DFT results

compound, system, functional, remark, harmonic wavenumber of the guest with the glass held still (highest mode) [cm-1], harmonic wavenumber of the guest with the glass held still (2nd highest mode) [cm-1]
a-GeSe2, "one Ne atom, at the TS, bottleneck of one cell, d(center–nearest atom) = 2.62 Å in the unperturbed host, guest–host d_min = 2.84 Å for Ne···Se", r²SCAN+rVV10, a learned potential made the glass, 190, 130